Compound, System, Theory, F_restoring on GeCl at t = 165.79 fs [eV/Å], F_restoring on GeCl at t = 209.79 fs [eV/Å], F_restoring on GeCl at t = 260.39 fs [eV/Å]
bare p(2×2) buckled-dimer (100) surface of germanium modified by adding 0.8 HCl per square nanometer, "recoil ejection of GeCl from the surface, kick along the outward normal to the group GeCl as a whole, which has 3 Ge-Ge bonds to the surface and whose Ge lies 2.04 Å below the highest atom, 1.28 nm² cell at 0 K, one trajectory after a recoil of 6.716 eV", r2SCAN molecular dynamics, 0.66, 0.43, 0.20